Al1 In1 Mg1 O4 in R3m; SevenNet-l3i5 (machine-learned potential); elastic stiffness coefficient c44 64.12 GPa; Poisson's ratio (Hill) 0.321; longitudinal sound velocity v_l (polycrystalline) 7.016 km s⁻¹; transverse wave speed c_T in a polycrystalline solid 3.604 km s⁻¹; θ_D from the mean sound velocity 531.8 K
InSc2GaO6 in R3; GGA-PBEsol; elastic stiffness coefficient c44 73.28 GPa; ω_max(Γ) of the simulation cell 634.0 cm^-1; E_mix (ref. InGa3O6 and InSc3O6, both R3) 20.89 meV/atom; Poisson's ratio (Hill) 0.324; longitudinal sound velocity v_l (polycrystalline) 7.258 km s⁻¹; transverse wave speed c_T in a polycrystalline solid 3.704 km s⁻¹